DFT results

At the vdW-DF3-opt2 level, a neutral Pd antisite on the Cu site (site 6 of 7) in Pd3Cu13 in No. 38 (32-atom cell) shows a density of states N(E) averaged over approximately EF ± 0.4 eV of 0.332 states/eV per atom. According to DFT-r2SCAN, Cd substituting for Au in Au2Cu in No. 139 (1 in 18) has a doped-site bond distance d_avg, averaged over the 12 nearest neighbours of 2.854 angstrom and a change in average atomic volume of 0.404 %.